DFT results

With r²SCAN, we obtain for C on Si's site next to Sb on Si's site in diamond cubic Si (Fd-3m) (net spin 1 μB at charge 0 and 0 μB at charge -1) (remark: one charge would lose its carrier to a band; such energies were too low in their lab check) a vertical absorption energy for exciting an electron from the defect at charge -1 to the conduction band of 0.09 eV and a vertical emission energy for radiative hole capture at charge state -1 of 0.68 eV.

With HISS, we obtain for the (H_{i} + O_{i}) complex in cubic diindium trioxide (net magnetization 1 μB (q = +2), 0 μB (q = +1), metastable geometry for q = +1) (remark: the pair isn't bound at some charges; the host also self-traps holes; such values missed their lab check) a vertical photoionisation energy for hole release from charge state +2 of 2.78 eV.